compound; symmetry; method; result
YScZn4; Immm; DFT (r2SCAN); "electric field gradient V_zz at Y -3.83 ×10²¹ V/m²; EFG asymmetry parameter η at the Y site 0.19; electric field gradient V_zz at Sc -1.70 ×10²¹ V/m²; EFG asymmetry parameter η at the Sc site 0.51; Sc quadrupolar coupling constant C_Q (absolute value) 9.02 MHz; maximum scandium nuclear quadrupole resonance (NQR) frequency 1.88 MHz"
Sc5Cu; C2/m; DFT (r2SCAN); "electric field gradient V_zz at Cu -1.57 ×10²¹ V/m²; EFG asymmetry parameter η at the Cu site 0.75; Cu quadrupolar coupling constant C_Q (absolute value) 8.37 MHz; maximum copper nuclear quadrupole resonance (NQR) frequency 4.56 MHz"